First-principles data

MACE-MPA-0 (machine-learned potential) predicts that orthorhombic HfNbSi2 [#59] has a lowest q = 0 optical phonon frequency ν_opt (minus sign if imaginary) of -49.87 cm^-1. PET-OMAD-S (machine-learned potential) gives trigonal In2CS [#156] a lowest q = 0 optical phonon frequency ν_opt (minus sign if imaginary) of 66.87 cm^-1. DFT-PBE gives NaTaO3 [Amm2] a lowest q = 0 optical phonon frequency ν_opt (minus sign if imaginary) of 26.07 cm^-1, a one-third of the trace of the high-frequency dielectric tensor of 5.086 and a zero-frequency electronic refractive index (directional average) of 2.255. PET-OMat-S (machine-learned potential) gives orthorhombic RuAuAg2 [#25] a lowest q = 0 optical phonon frequency ν_opt (minus sign if imaginary) of 62.03 cm^-1.